formula	space group	case	method	remark	result
V$_5$AuC$_2$	No. 71	-	DFT-PBEsol	-	lowest zone-center optical phonon frequency (negative if imaginary) 122.1 cm^-1
ScRhCoSi$_2$	No. 22	-	SevenNet-0 (machine-learned potential)	-	E$_{form}$ -0.9 eV per atom
MgLiCuGeSTe3	P1	-	r2SCANh	-	calculated band-gap energy 1.4 eV
Cd4GeSiO8	P2/m	+2.4% biaxial strain in the (010) plane	PET-MAD-S 1.6 (machine-learned potential)	-	volume 11 A^3/atom
Ba$_4$BiO$_6$	No. 167	-1.2% biaxial strain in the (10-10) plane	DFT-PBEsol	-	volume 18 A^3/atom
Sr$_3$Cu$_2$Sn$_2$	No. 71	-	DFT (r2SCAN)	doubtful: it includes the strain energy of another functional's geometry	E$_{form}$ -0.5 eV per atom
SrCaAg$_2$AsP	No. 164	+1.5% biaxial strain in the (0001) plane	hybrid DFT (HSE06)	-	calculated minimum direct band gap 0.512 eV; strain energy 5.242 meV atom⁻¹; average of the two in-plane principal stresses (tension taken as positive) 2.417 GPa
Cd$_2$Al$_3$GaSe$_8$	No. 5	-	PET-MAD-S 1.6 (machine-learned potential)	-	bulk elastic modulus 38 GPa
Pd4Ir4Si3Ge	I4mm	-	DFT-PBEsol	-	volume 15 A^3/atom
Au$_3$Sn	No. 225	-	DFT (LDA)	-	electronic DOS in a window of about ±0.2 eV centered on the Fermi energy 0.208 states/eV per atom; mean Fermi velocity ⟨v$_F$⟩ 11.07 10⁵ m/s
Sc2Se2Te	Immm	-	DFT (LDA)	-	E$_{form}$ -1.5 eV per atom
LiY$_2$RuO$_6$	No. 12	at 10 GPa	HLE17	-	highest spin magnetic moment among all atomic sites 2.070 Bohr magnetons
Sn$_3$Ge$_2$Si$_3$	No. 156	-	DFT (r2SCAN)	-	lattice parameter a 4.145 Å; cell length c 13.94 Å; crystal density 4.687 g/cc; ⟨d$_{NN}$⟩ 2.512 Å
VRuNiSi$_3$	No. 160	-	PET-OMat-S (machine-learned potential)	without LO-TO splitting	highest Γ-point phonon frequency 332 cm^-1
CeBiO$_2$Te	No. 11	-	MACE-MPA-0 (machine-learned potential)	-	volume 24 A^3/atom
Cs$_3$CrO$_8$	No. 121	-	revTPSS	-	highest spin magnetic moment among all atomic sites 1.159 Bohr magnetons